rubidium thallium rhodium chloride (Rb2TlRhCl6) (space group Fm-3m) was studied in r2SCAN+rVV10, where its density of states effective mass for electrons equals 5.3 mₑ, its effective density of states in the conduction band at 300 K equals 3.1e+20 per cm³, its gap to the next-higher conduction band equals 0.00 eV, its hole effective mass equals 3.3 mₑ, its hole DOS effective mass equals 9.9 mₑ and its Nv at 300 K equals 7.8e+20 per cm³.
Within r2SCAN+rVV10, barium strontium zinc phosphide (BaSrZnP2) (space group Cmc21) is found to have a density of states effective mass for electrons of 0.49 mₑ, an effective density of states in the conduction band at 300 K of 8.7e+18 per cm³, a gap to the next-higher conduction band of 0.86 eV, a hole effective mass of 0.49 mₑ, a hole DOS effective mass of 0.57 mₑ and a Nv at 300 K of 1.1e+19 per cm³.
Within DFT-r2SCAN, cesium chromium hydride (CsCrH4) (space group C2/m) is found to have a density of states effective mass for electrons of 1.5 mₑ, an effective density of states in the conduction band at 300 K of 4.6e+19 per cm³, a splitting between the lowest CB and the next like-spin CB of 0.60 eV, a hole effective mass of 4.5 mₑ, a hole DOS effective mass of 7.5 mₑ and a Nv at 300 K of 5.1e+20 per cm³.
Rb3GeS3 (space group C2/m) was studied in r2SCAN+rVV10, where its density of states effective mass for electrons equals 1.2 mₑ, its effective density of states in the conduction band at 300 K equals 3.3e+19 per cm³, its gap to the next-higher conduction band equals 0.71 eV, its hole effective mass equals 1.8 mₑ, its hole DOS effective mass equals 2.8 mₑ and its Nv at 300 K equals 1.2e+20 per cm³.
Within r2SCAN+U, CrSnF4 (space group C2/c) is found to have a density of states effective mass for electrons of 0.73 mₑ, an effective density of states in the conduction band at 300 K of 1.5e+19 per cm³, a splitting between the lowest CB and the next like-spin CB of 0.10 eV, a hole effective mass of 15 mₑ, a hole DOS effective mass of 11 mₑ and a Nv at 300 K of 8.6e+20 per cm³.
Within r2SCAN+U, BaVP2O8 (space group C2/m) is found to have a density of states effective mass for electrons of 9.5 mₑ, an effective density of states in the conduction band at 300 K of 7.3e+20 per cm³, a splitting between the lowest CB and the next like-spin CB of 0.10 eV, a hole effective mass of 9.0 mₑ, a hole DOS effective mass of 13 mₑ and a Nv at 300 K of 1.1e+21 per cm³.
Ba2La3Cu2CmO10 (space group Amm2) was studied in DFT-r2SCAN, where its density of states effective mass for electrons equals 7.1 mₑ, its effective density of states in the conduction band at 300 K equals 4.8e+20 per cm³, its splitting between the lowest CB and the next like-spin CB equals 0.09 eV, its energy of the opposite-spin conduction band minimum above the CBM equals 1.03 eV, its hole effective mass equals 6.9 mₑ and its hole DOS effective mass equals 3.4 mₑ.
Within r2SCAN+rVV10, 2H-CrS2 (space group P63/mmc) is found to have a density of states effective mass for electrons of 12 mₑ, an effective density of states in the conduction band at 300 K of 1.1e+21 per cm³, a splitting between the lowest CB and the next like-spin CB of 0.00 eV, a hole effective mass of 4.7 mₑ, a hole DOS effective mass of 7.2 mₑ and a Nv at 300 K of 4.8e+20 per cm³.
MnGaNbO6 (space group P42nm) was studied in r2SCAN+U, where its density of states effective mass for electrons equals 0.99 mₑ, its effective density of states in the conduction band at 300 K equals 2.5e+19 per cm³, its splitting between the lowest CB and the next like-spin CB equals 0.34 eV, its hole effective mass equals 1.7 mₑ, its hole DOS effective mass equals 1.7 mₑ and its Nv at 300 K equals 5.7e+19 per cm³.
Within DFT-r2SCAN, rubidium potassium hydride (Rb3K5H8) (space group R-3m) is found to have a density of states effective mass for electrons of 0.54 mₑ, an effective density of states in the conduction band at 300 K of 1e+19 per cm³, a gap to the next-higher conduction band of 0.18 eV, a hole effective mass of 1.9 mₑ, a hole DOS effective mass of 1.6 mₑ and a Nv at 300 K of 5.1e+19 per cm³.
Within r2SCAN+rVV10, C7H9NO (space group Pc) is found to have a density of states effective mass for electrons of 4.7 mₑ, an effective density of states in the conduction band at 300 K of 2.5e+20 per cm³, a gap to the next-higher conduction band of 0.12 eV, a hole effective mass of 11 mₑ, a hole DOS effective mass of 17 mₑ and a Nv at 300 K of 1.7e+21 per cm³.
PaRbGeO5 (space group C2/c) was studied in DFT-r2SCAN, where its density of states effective mass for electrons equals 33 mₑ, its effective density of states in the conduction band at 300 K equals 4.7e+21 per cm³, its gap to the next-higher conduction band equals 0.00 eV, its hole effective mass equals 2.7 mₑ, its hole DOS effective mass equals 8.3 mₑ and its Nv at 300 K equals 5.9e+20 per cm³.
Within DFT-r2SCAN, Li2AsHS4 (space group Pmn21) is found to have a density of states effective mass for electrons of 1.5 mₑ, an effective density of states in the conduction band at 300 K of 4.5e+19 per cm³, a gap to the next-higher conduction band of 0.04 eV, a hole effective mass of 1.5 mₑ, a hole DOS effective mass of 1.5 mₑ and a Nv at 300 K of 4.8e+19 per cm³.
Within r2SCAN+U, Ca2Mn(AsO4)2·2H2O (space group P21/c) is found to have a density of states effective mass for electrons of 0.47 mₑ, an effective density of states in the conduction band at 300 K of 8.1e+18 per cm³, a splitting between the lowest CB and the next like-spin CB of 0.74 eV, a hole DOS effective mass of 20 mₑ, a Nv at 300 K of 2.2e+21 per cm³ and a splitting between the top valence band and the next same-spin band of 0.00 eV.
EuMgF4 (space group Cmcm) was studied in DFT-r2SCAN, where its density of states effective mass for electrons equals 0.36 mₑ, its effective density of states in the conduction band at 300 K equals 5.4e+18 per cm³, its splitting between the lowest CB and the next like-spin CB equals 1.85 eV, its energy of the opposite-spin conduction band minimum above the CBM equals 0.48 eV, its hole DOS effective mass equals 30 mₑ and its Nv at 300 K equals 4.1e+21 per cm³.
Within r2SCAN+rVV10, cesium thallium titanium selenide (CsTlTiSe3) (space group C2/m) is found to have a density of states effective mass for electrons of 7.9 mₑ, an effective density of states in the conduction band at 300 K of 5.6e+20 per cm³, a gap to the next-higher conduction band of 0.60 eV, a hole effective mass of 2.8 mₑ, a hole DOS effective mass of 7.8 mₑ and a Nv at 300 K of 5.5e+20 per cm³.
Within DFT-r2SCAN, potassium gadolinium tantalum oxide (KGdTa2O7) (space group P4/mmm) is found to have a density of states effective mass for electrons of 1.3 mₑ, an effective density of states in the conduction band at 300 K of 3.6e+19 per cm³, a splitting between the lowest CB and the next like-spin CB of 0.08 eV, a hole effective mass of 2.8 mₑ, a hole DOS effective mass of 5.8 mₑ and a Nv at 300 K of 3.5e+20 per cm³.
CaNb4O11 (space group P6322) was studied in DFT-r2SCAN, where its density of states effective mass for electrons equals 11 mₑ, its effective density of states in the conduction band at 300 K equals 9.3e+20 per cm³, its gap to the next-higher conduction band equals 0.00 eV, its hole effective mass equals 2.9 mₑ, its hole DOS effective mass equals 3.6 mₑ and its Nv at 300 K equals 1.7e+20 per cm³.
Within r2SCAN+U, actinium beryllium chromium oxide (Ac3Be2CrO8) (space group P-3m1) is found to have a density of states effective mass for electrons of 10 mₑ, an effective density of states in the conduction band at 300 K of 8.5e+20 per cm³, a splitting between the lowest CB and the next like-spin CB of 0.01 eV, a hole effective mass of 9.7 mₑ, a hole DOS effective mass of 13 mₑ and a Nv at 300 K of 1.1e+21 per cm³.
thallium silver aluminum fluoride (TlAg2AlF6) (space group R-3) was studied in DFT-r2SCAN, where its density of states effective mass for electrons equals 0.72 mₑ, its effective density of states in the conduction band at 300 K equals 1.5e+19 per cm³, its gap to the next-higher conduction band equals 2.18 eV, its hole effective mass equals 5.7 mₑ, its hole DOS effective mass equals 7.4 mₑ and its Nv at 300 K equals 5.1e+20 per cm³.
Within r2SCAN+rVV10, ThBiNTe2 (space group P4/nmm) is found to have a density of states effective mass for electrons of 1.0 mₑ, an effective density of states in the conduction band at 300 K of 2.5e+19 per cm³, a gap to the next-higher conduction band of 0.00 eV, a hole effective mass of 0.80 mₑ, a hole DOS effective mass of 2.2 mₑ and a Nv at 300 K of 8e+19 per cm³.
calcium magnesium telluride (Ca5MgTe6) (space group C2/m) was studied in r2SCAN+rVV10, where its density of states effective mass for electrons equals 0.95 mₑ, its effective density of states in the conduction band at 300 K equals 2.3e+19 per cm³, its gap to the next-higher conduction band equals 0.53 eV, its hole effective mass equals 0.64 mₑ, its hole DOS effective mass equals 1.0 mₑ and its Nv at 300 K equals 2.5e+19 per cm³.
LiMnCrO4 (space group Imma) was studied in r2SCAN+U, where its density of states effective mass for electrons equals 3.4 mₑ, its effective density of states in the conduction band at 300 K equals 1.6e+20 per cm³, its splitting between the lowest CB and the next like-spin CB equals 0.00 eV, its hole effective mass equals 3.6 mₑ, its hole DOS effective mass equals 7.1 mₑ and its Nv at 300 K equals 4.7e+20 per cm³.
rubidium lanthanum zinc bromide (RbLaZnBr6) (space group P-31c) was studied in r2SCAN+rVV10, where its density of states effective mass for electrons equals 2.1 mₑ, its effective density of states in the conduction band at 300 K equals 7.4e+19 per cm³, its gap to the next-higher conduction band equals 0.00 eV, its hole effective mass equals 8.7 mₑ, its hole DOS effective mass equals 13 mₑ and its Nv at 300 K equals 1.2e+21 per cm³.
potassium calcium iridium hydride (KCaIrH6) (space group F-43m) was studied in DFT-r2SCAN, where its density of states effective mass for electrons equals 1.3 mₑ, its effective density of states in the conduction band at 300 K equals 3.5e+19 per cm³, its gap to the next-higher conduction band equals 1.79 eV and its VB1–VB2 splitting equals 0.00 eV.
Within r2SCAN+rVV10, C4H3N3O (space group Pna21) is found to have a density of states effective mass for electrons of 11 mₑ, an effective density of states in the conduction band at 300 K of 9.1e+20 per cm³, a gap to the next-higher conduction band of 0.00 eV, a hole effective mass of 7.8 mₑ, a hole DOS effective mass of 16 mₑ and a Nv at 300 K of 1.6e+21 per cm³.
Within DFT-r2SCAN, aktashite (Hg3Cu6As4S12) is found to have a density of states effective mass for electrons of 0.15 mₑ, an effective density of states in the conduction band at 300 K of 1.5e+18 per cm³, a gap to the next-higher conduction band of 0.95 eV, a hole effective mass of 0.78 mₑ, a hole DOS effective mass of 1.5 mₑ and a Nv at 300 K of 4.8e+19 per cm³.
CsCl-type CsF was studied in DFT-r2SCAN, where its density of states effective mass for electrons equals 1.1 mₑ, its effective density of states in the conduction band at 300 K equals 3.1e+19 per cm³, its gap to the next-higher conduction band equals 0.00 eV, its hole effective mass equals 5.2 mₑ, its hole DOS effective mass equals 13 mₑ and its Nv at 300 K equals 1.1e+21 per cm³.
lithium calcium tantalum oxide (Li2CaTa2O7) (space group Cmcm) was studied in DFT-r2SCAN, where its density of states effective mass for electrons equals 1.4 mₑ, its effective density of states in the conduction band at 300 K equals 4.3e+19 per cm³, its gap to the next-higher conduction band equals 0.06 eV, its hole effective mass equals 4.8 mₑ, its hole DOS effective mass equals 7.4 mₑ and its Nv at 300 K equals 5.1e+20 per cm³.
Within r2SCAN+U, scandium chromium oxide (ScCr3O9) (space group Cc) is found to have a density of states effective mass for electrons of 6.3 mₑ, an effective density of states in the conduction band at 300 K of 4e+20 per cm³, a splitting between the lowest CB and the next like-spin CB of 0.07 eV, a hole effective mass of 14 mₑ, a hole DOS effective mass of 12 mₑ and a Nv at 300 K of 1e+21 per cm³.
Within DFT-r2SCAN, lithium calcium uranium selenide (Li2CaUSe4) (space group P2/m) is found to have a density of states effective mass for electrons of 3.1 mₑ, an effective density of states in the conduction band at 300 K of 1.4e+20 per cm³, a splitting between the lowest CB and the next like-spin CB of 0.25 eV, a hole effective mass of 1.9 mₑ, a hole DOS effective mass of 3.4 mₑ and a Nv at 300 K of 1.6e+20 per cm³.
Within r2SCAN+rVV10, rubidium potassium zinc antimonide (RbK3ZnSb2) (space group P63/mmc) is found to have a density of states effective mass for electrons of 0.23 mₑ, an effective density of states in the conduction band at 300 K of 2.8e+18 per cm³, a gap to the next-higher conduction band of 0.56 eV, a hole effective mass of 2.2 mₑ, a hole DOS effective mass of 10 mₑ and a Nv at 300 K of 8.1e+20 per cm³.